Calculated properties

HfSnO4 in P-421m | DFT (r2SCAN) | κ_L along a at 300 K (BTE, r2SCAN): 18.73 W m⁻¹ K⁻¹ | BTE-calculated b-direction phonon thermal conductivity κ_ph at 300 K in r2SCAN: 18.73 W m⁻¹ K⁻¹ | κ_L,c(300 K) from DFT (r2SCAN) + phonon BTE: 25.51 W m⁻¹ K⁻¹ | thermal-conductivity-weighted median phonon mean free path at 300 K from r2SCAN BTE calculations: 80.0 nm | isotropic average of the lattice thermal conductivity tensor at 300 K without isotopic disorder (phonon Boltzmann equation, r2SCAN meta-GGA): 21.33 W m⁻¹ K⁻¹ | 4ph scattering rate Γ_4ph normalised by the total rate for heat-carrying modes at 300 K (BTE with r2SCAN force constants): 4.1 %
CrO2 (chromium(IV) oxide) in I4/m | DFT (r2SCAN) | energy width ΔE of the transparent range above the lowest plasmon resonance: 0.00 eV | width of the photon-energy interval showing hyperbolic behaviour: 0.00 eV | CIELAB chroma: 15 | lightness L*: 37 | CIELAB a*: -6 | CIELAB b*: -14
Ni2Rh2Ir in C2/m, wavelength: 633, thickness: 10 | DFT (r2SCAN) | CIELAB b*: 3 | CIELAB chroma: 3 | flat-surface solar absorptance: 21 % | visible light transmittance of a film 10 nm thick: 10 % | width of the photon-energy interval showing hyperbolic behaviour: 0.00 eV | polarization contrast in reflectance at 633 nm: 1 points
Sc6SeO12 in R-3 | hybrid DFT (HSE06) | mean atomic volume: 10.9 Å³ per atom
Mg7CrSn4N12 in Pmn21 | r²SCAN with the gap of HSE06, with independent particles | k_film(193 nm): 1.23 | film n at 193 nm: 2.37
Li2HfTa2Ir3Ga2As in Imm2 | hybrid DFT (HSE06) | net magnetization: 0.00 μB per atom
Se2S in P21/c | DFT (r2SCAN) | elastic shear modulus: 7.4 GPa | Young's modulus of elasticity: 18.3 GPa
Bi2FeTa3O12 in Pc | r²SCAN+U | maximum atomic magnetic moment μ_max: 3.97 Bohr magnetons | μ_0M_s: 0.00 T | magnetic energy difference ΔE = E_other − E_FM (lowest-energy other order): -6 meV per magnetic atom
YAgCu4O8 in I-4, temperature: 300 | DFT (r2SCAN) | κ_L,c(300 K) from DFT (r2SCAN) + phonon BTE: 8.81 W m⁻¹ K⁻¹
NaCu3S2 in R-3m | hybrid DFT (HSE06) | calculated bandgap energy: 1.77 eV
BaNi2 in P21/m | r²SCAN+rVV10, at 300 K with vibrations | phonon-corrected volume V at 300 K from the r2SCAN meta-GGA: 27.85 Å³ per atom
Na9CoGe6O18 in R3c | r²SCAN+rVV10 | bulk modulus K: 90 GPa
Ru2InGa4Al in Pnnm | DFT (r2SCAN) | mean atomic volume: 18.1 Å³ per atom
Na6MgCl8 Suzuki phase(210) surface | DFT (r2SCAN) | E_surf: 0.32 J/m^2
PbPtSe3 in Pnma | r²SCAN+rVV10 | ρ_calc: 9.05 g/cm³ | cohesive energy (E_coh): 3.95 eV/atom
Li4YZnP3 in R3m | HSE06 with spin-orbit coupling where it matters, over all directions | average electron effective mass: 0.45 m₀